Calculated properties

Task: estimate the r2SCAN result for TlLi4F7 (F-43m, #216).
Answer: effective mass of electrons 0.89 m_0